Computed values

compound & symmetry & case & theory & result \\
\hline
RhIr & R$\bar{3}$m, rhombohedral & - & GGA-PBEsol & density of states within about 0.4 eV of the Fermi level 1.140 states/eV per atom \\
Ag$_5$Pt$_7$ & Pmm2, orthorhombic & - & r2SCAN+SOC & density of states within about 0.4 eV of the Fermi level 0.683 states/eV per atom \\
In$_2$Pt$_2$Sr & P$\bar{1}$, triclinic & - & optB88-vdW & density of states within about 0.4 eV of the Fermi level 0.482 states/eV per atom \\
In$_2$Pd$_4$YCa & P$\bar{6}$m2, hexagonal & W incorporated on the Ca sublattice (W$_{Ca}$), substitution level 1/4 & HSE & density of states within about 0.4 eV of the Fermi level 0.443 states/eV per atom \\
FeCuSr$_2$O$_3$S & P4/nmm, tetragonal & Y incorporated on the Sr sublattice (Y$_{Sr}$) (9-fold site), 12.5% Y doping & r2SCAN+rVV10 & density of states within about 0.4 eV of the Fermi level 0.182 states/eV per atom; spin polarisation near the Fermi level -74.92 %; net spin moment of the cell 18.51 μB; largest spin moment on one atom 3.855 μB \\
UWB4 & Cmmm & Sr substituting for U, 1 in 4 & HSE & density of states within about 0.4 eV of the Fermi level 0.205 states/eV per atom; spin polarisation near the Fermi level 6.91 %; largest spin moment on one atom 1.645 μB \\
1T-ZrTe$_2$ & P$\bar{3}$m1, trigonal & Hf incorporated on the Zr sublattice (Hf$_{Zr}$), substitution level 1/9 & rev-vdW-DF2 & density of states within about 0.4 eV of the Fermi level 0.342 states/eV per atom \\
IrAl2O6 & P42/mnm & Hg substituting for Al, 1 in 8 & OFR2 & density of states within about 0.4 eV of the Fermi level 0.437 states/eV per atom \\